First-principles data

1. interstitial H atom in the vicinity of the a-Al₂O₃/a-SiO₂ interface, 0.3 Å from interface 2 in a-SiO₂, bonded to 1 O for q = +1 and to 1 Al for q = -1: TASK (remark: one site in one model; a metastable level in HSE06; the H stays a proton, with its electrons on the stack's own atoms; the same calculation in HSE06 missed its lab check) (+1/0) charge transition level above the VBM of amorphous Al₂O₃ 4.46 eV, (0/-1) charge transition level above the VBM of amorphous Al₂O₃ 1.70 eV